O vacancy with added F near the amorphous Al$_2$O$_3$/amorphous InGaZnO$_4$ interface, in the amorphous InGaZnO$_4$, 2.4 Å away from interface 1 by HSE (remark: one site in one model; a nearby site is lower; a lower state of another sort isn't counted; a lower structure may be missing; not checked against measurements) -> E$_b$ (positive if bound) vs. interstitial F 6.3 Å into amorphous InGaZnO$_4$, E$_F$ at the valence band maximum of amorphous InGaZnO$_4$ -0.63 eV, energy to release F to an interstitial site 6.3 Å into amorphous InGaZnO$_4$, Fermi level at mid-gap of amorphous InGaZnO$_4$ 1.99 eV